{"compound": "RuTa₃", "space_group": "No. 223", "system": "neutral N interstitial, 32-atom cell", "method": "BLYP", "DOS within ~0.4 eV of EF [states/eV per atom]": 0.643}
{"compound": "NiAgSO₄F", "space_group": "No. 2", "system": "neutral Ni vacancy defect (site 1 of 2), 32-atom cell", "method": "PBEsol", "remark": "doubtful: the moment doesn't fit the electron count, so bands are partly filled on this k-mesh", "total magnetization of the cell [μ_B]": 3.778, "largest local spin magnetic moment μ_spin [μ_B]": 1.693}
{"compound": "Mo₅Ta₂ (0001)", "space_group": "No. 166", "system": "12.8 Å film", "method": "v2-sregTM", "E_vac − EF [eV]": 3.96}
{"compound": "GaCuY₂ (110)", "space_group": "No. 123", "system": "7.3 Å film", "method": "LDA", "E_vac − EF [eV]": 3.62}
{"compound": "Sc4Pd2Ag", "system": "(0001) film, about 15 Å thick (on the ordered crystal's own axes), with Zr for the outermost Sc", "method": "PBEsol", "DOS within ~0.2 eV of EF [states/eV per atom]": 1.110}
{"compound": "CaC2-type barium dioxide", "system": "Si atom occupying an O lattice site, 1 in 16", "method": "GW (G0W0@r²SCAN)", "calculated HOMO-LUMO gap [eV]": 2.056}
{"compound": "NbAlC₂", "space_group": "No. 166", "method": "r²SCAN+SOC", "volume [Å³ per atom]": 10.5}
{"compound": "MoW₃", "space_group": "No. 123", "system": "neutral Mo-on-W antisite (next to 4 Mo and 4 W), 32-atom cell", "method": "r2SCAN", "DOS within ~0.4 eV of EF [states/eV per atom]": 0.462}